Formula	Theory	Remark	Log10 of the rate constant in cm³ molecule⁻¹ s⁻¹ (100 °C, high-pressure limit)	Log10 of the rate constant in cm³ molecule⁻¹ s⁻¹ (200 °C, high-pressure limit)	Log10 of the rate constant in cm³ molecule⁻¹ s⁻¹ (300 °C, high-pressure limit)	Log10 of the rate constant in cm³ molecule⁻¹ s⁻¹ (400 °C, high-pressure limit)
the gas-phase protolysis SnCl4 + HI → SnCl3I + HCl	transition-state theory with Eckart tunneling on ωB97M-V//ωB97X-D3(BJ)	this method missed its lab check on rates	-24.4	-21.9	-20.3	-19.1
SiHCl3 + CH3 → SiCl3 + CH4 (abstraction, gas phase)	transition-state theory with Eckart tunneling on PBE0-D3(BJ)//ωB97X-D3(BJ)	-	-13.4	-13.2	-13.0	-12.9